* FePd2PtNi4 (Pm, no. 6): r2SCAN density of states within about 0.4 eV of the Fermi energy 0.875 states/eV per atom, spin polarization ratio near the Fermi energy -64.45 %, largest single-site spin moment (m_max) 3.375 Bohr magnetons, ΔE relative to the Pmmm configuration 2.077 meV atom⁻¹
* Sn2Ta2SSe7 (P3m1, no. 156): MS0 density of states within about 0.4 eV of the Fermi energy 0.319 states/eV per atom
* Hg5Sn2S7 (C2/m), at 2 GPa: LDA density of states within about 0.4 eV of the Fermi energy 0.244 states/eV per atom
* Sr3Ag2Zn2Sb4 (P-3m1, no. 164): optPBE-vdW density of states within about 0.4 eV of the Fermi energy 0.100 states/eV per atom